According to DFT-LDA, ordered In₀.₇₅Al₀.₂₅As₀.₅Sb₀.₅ in P3m1 (remark: without LO-TO splitting) has a highest phonon wavenumber at q = 0 (without LO–TO splitting) of 334 cm^-1.
According to TPSS, Au₆SnSb in Fm3̄m has an average volume per atom of 19 Å^3/atom.
According to PET-OMAD-S (machine-learned potential), ordered W₀.₇₅Mo₁.₂₅Ta in Imm2 has a VRH shear modulus G of 80.52 GPa, a VRH-averaged elastic modulus E of 217.4 GPa, a highest zone-center phonon frequency of the computed cell of 231.2 cm^-1, an E_mix (ref. WMo₃ and WTa₃, both Fm3̄m) of -87.41 meV/atom, a Poisson's ratio (Hill) of 0.350 and a v_L (polycrystal) of 4.811 km/s.
At the GGA-PBEsol level, LaZnSbN in R3m shows a (ρλ)_c of 157.1 10⁻¹⁶ Ω m².
According to GGA-PBEsol, ordered Ba₀.₂₅Ca₀.₇₅ZnGe in C2/m (-2.4% uniaxial strain along [001]) has an electronic density of states near the Fermi level (within about 0.4 eV) of 0.262 states/eV per atom, an energy difference ΔE with respect to the unstrained lattice of 5.218 meV/atom and a uniaxial stress (tension positive) of -3.089 GPa.
At the GGA-PBEsol level, cadmoselite (CdSe) (+1% uniaxial strain along [1-100]) shows an energy difference ΔE with respect to the unstrained lattice of 0.343 meV/atom and a uniaxial stress (tension positive) of 0.436 GPa.
At the HSE12s+SOC level, Ru₂CuNi in Pmm2 shows an electronic density of states near the Fermi level (within about 0.2 eV) of 0.701 states/eV per atom and an average v_F of 4.199 10⁵ m/s.
At the revM06 level, ordered Ga₀.₂₅Al₀.₇₅As₀.₂₅Sb₀.₇₅ in P3m1 (+2.4% uniaxial strain along [0001]) shows an average volume per atom of 28 Å^3/atom.